First-principles data

Crystal	Space group	System	Method	Calculated smallest direct gap [eV]
WMoO$_{6}$	No. 11	+1.5% isotropic strain within the (001) plane	rev-vdW-DF2	2.270